DFT results

substitutional Si at the Ni site of the Σ5 (210)[001] symmetric tilt grain boundary in CsCl-type NiAl, replacing Ni at the most open boundary site, coverage of one solute atom per 0.73 nm²
functional: DFT (r2SCAN)
remark: not checked against measurements
solute segregation energy, referenced to a substitutional site in bulk NiAl (negative values favour segregation): -0.25 eV

P in place of an interfacial Al atom in the NiAl(110)/Ru(0001) coincidence cell, substituting on the most open Al site, one solute atom per 0.93 nm², matched at 8:15 surface cells, rotated by 30°, Ru strained by -0.2% and -2.2%
functional: DFT (r2SCAN)
remark: not checked against measurements; an idealized interface, with no sites tried inside the Ru
solute segregation energy, referenced to a substitutional site in bulk NiAl (negative values favour segregation): -0.67 eV